{"formula": "Sc₄C₃", "sg": "I4̄3d, No. 220", "xc": "phonons at Γ and the response to a field (r²SCAN+rVV10)", "static permittivity, as AMSET was given it": 51.1, "polar phonon's effective energy [meV]": 54}
{"formula": "BiS2", "sg": "C2/m", "xc": "Boltzmann equation in r²SCAN+D4", "share of the lattice thermal conductivity that is tunnelling between modes at 300 K by the Boltzmann equation in r2SCAN [%]": 11.83, "mean lattice thermal conductivity at 300 K by the Boltzmann equation in r2SCAN [W/(m K)]": 1.67, "mean width of the phonons, as a share of their frequency, in r2SCAN with dispersion forces at 300 K [%]": 4.3, "lattice thermal conductivity in r2SCAN with dispersion forces at 300 K in the worst direction [W/(m K)]": 0.67, "ratio of the best direction's lattice thermal conductivity to the worst's at 300 K by the Boltzmann equation in r2SCAN": 3.92}
{"formula": "CaZrGeO₅", "sg": "P1̄, No. 2", "xc": "HSE06", "calculated band gap [eV]": 5.67}
{"formula": "HfV₂O₆", "sg": "C2/m, No. 12", "xc": "Boltzmann equation in r²SCAN+U", "share of the lattice thermal conductivity that is tunnelling between modes at 300 K by the Boltzmann equation in r2SCAN+U [%]": 5.00, "mean width of the phonons, as a share of their frequency, at 300 K by the Boltzmann equation in r2SCAN+U [%]": 2.30}
{"formula": "MgIr₂Be₂", "sg": "P4/mbm, No. 127", "xc": "the Boltzmann equation for a metal (on r²SCAN's electron-phonon coupling, with PBEsol's spin-orbit correction)", "mean free path of electrons at 300 K in r2SCAN, with any correction for spin-orbit coupling [nm]": 7.6, "phonon-limited resistivity at 300 K [μΩ cm]": 43.16, "resistivity at 300 K of a square wire 8 nm wide in r2SCAN, with any correction for spin-orbit coupling [μΩ cm]": 60.6, "Drude lifetime of the electrons at 300 K in r2SCAN, with any correction for spin-orbit coupling [fs]": 13.2, "ratio of the highest to the lowest resistivity by direction in r2SCAN, with any correction for spin-orbit coupling": 2.63, "phonon-limited resistivity at 300 K along the best direction in r2SCAN, with any correction for spin-orbit coupling [μΩ cm]": 34.23}
{"formula": "ZrCu4Si2", "sg": "P42/mnm", "xc": "r²SCAN", "resistivity at 300 K of a square wire 8 nm wide in r2SCAN [μΩ cm]": 36.1}
{"formula": "TlSb", "sg": "C2/m, No. 12", "xc": "r²SCAN", "density [g/cm³]": 8.20, "energy above competing phases [meV/atom]": 25, "cohesive energy [eV/atom]": 2.32, "states at Fermi level [per eV per atom]": 0.27}
{"formula": "Cu₂GaAlTe₄", "sg": "I4̄, No. 82", "xc": "r²SCAN", "volume [Å³ per atom]": 27.4}
{"formula": "ScTiSb", "sg": "I4/mmm, No. 139", "xc": "r²SCAN+rVV10", "volume [Å³ per atom]": 20.8}
{"formula": "ZnAlON", "sg": "Pmc2₁, No. 26", "xc": "AMSET without the carriers' screening of phonons (r²SCAN's bands fitted to HSE06's, with spin-orbit coupling)", "mobility of holes at 300 K by AMSET [cm²/(V s)]": 34, "peak power factor with holes at 300 K by AMSET [μW/(cm K²)]": 6.4, "Seebeck coefficient with 10¹⁹ holes per cm³ at 300 K by AMSET [μV/K]": 377, "peak figure of merit with holes at 300 K for an assumed lattice": 0.18, "mobility of holes at 300 K by AMSET along the second-best axis [cm²/(V s)]": 11, "rate at which polar phonons scatter holes in the pure crystal at 300 K [per ps]": 36.9}
{"formula": "BaGeTeO₆", "sg": "P6̄c2, No. 188", "xc": "r²SCAN", "volume [Å³ per atom]": 14.7}
{"formula": "Cs₂Zn₃S₄", "sg": "Ibam, No. 72", "xc": "r²SCAN", "magnetic moment [μB per atom]": 0.00}
{"formula": "Ba2SrSb2", "sg": "P21/c", "case": "(21-2) surface", "xc": "r²SCAN+rVV10", "surface energy [J/m²]": 0.62}
{"formula": "Ba₂VO₄", "sg": "P2₁/c, No. 14", "xc": "HSE06, on the structure from r²SCAN+U, of the electrons alone, at long wavelengths", "refractive index in HSE06": 1.922, "birefringence in HSE06": 0.052}
{"formula": "LiCdPO4", "sg": "Pna21", "xc": "r²SCAN", "calculated least direct gap [eV]": 4.07}
{"formula": "Co₃Be₂B", "sg": "Cmcm, No. 63", "xc": "r²SCAN", "calculated band gap [eV]": 0.00}
{"formula": "Li₂MgCdP₂", "sg": "P4̄m2, No. 115", "xc": "HSE06", "lattice thermal conductivity in its best direction at 300 K by the Boltzmann equation in HSE06 [W/(m K)]": 3.94}
{"formula": "Li₂Sn₂Se₃", "sg": "C2/m, No. 12", "xc": "strained cells' stresses (r²SCAN+rVV10)", "longitudinal modulus, as AMSET was given it [GPa]": 52}
{"formula": "AuSb", "sg": "Fm3̄m, No. 225", "case": "wavelength: 633, thickness: 10", "xc": "r²SCAN, from the optical spectrum", "plasma energy of the free electrons [eV]": 9.93}
{"formula": "kesterite Cu₂ZnGeS₄", "xc": "Boltzmann equation in r²SCAN", "share of the lattice thermal conductivity that is tunnelling between modes at 300 K by the Boltzmann equation in r2SCAN [%]": 2.00, "ratio of the best direction's lattice thermal conductivity to the worst's at 300 K by the Boltzmann equation in r2SCAN": 1.02, "lattice thermal conductivity in its worst direction at 300 K by the Boltzmann equation in r2SCAN [W/(m K)]": 8.15, "mean width of the phonons, as a share of their frequency, at 300 K by the Boltzmann equation in r2SCAN [%]": 2.90, "mean lattice thermal conductivity in r2SCAN at 300 K [W/(m K)]": 8.24}
{"formula": "SiSeS", "sg": "P2₁/c, No. 14", "xc": "r²SCAN+rVV10", "lattice thermal conductivity in its best direction at 300 K by the Boltzmann equation in r2SCAN [W/(m K)]": 6.04}
{"formula": "(010)-oriented Ag₅SbS₄ surface", "sg": "Cc, No. 9", "xc": "r²SCAN+rVV10", "surface energy [J/m²]": 0.52}
{"formula": "(202̄3)-oriented Ta₃GeC₂ surface", "sg": "P6₃/mmc, No. 194", "xc": "r²SCAN", "surface energy [J/m²]": 1.96}
{"formula": "MgAu₃", "sg": "Pm3̄m, No. 221", "xc": "G₀W₀@r²SCAN", "lifetime of electrons at 2 eV by G0W0 [fs]": 13.0, "inelastic mean free path of electrons at 2 eV by G0W0 [nm]": 15.8, "inelastic mean free path of electrons at 5 eV by G0W0 [nm]": 4.1, "lifetime of holes at 2 eV by G0W0 [fs]": 17.4, "inelastic mean free path of holes at 2 eV by G0W0 [nm]": 13.0}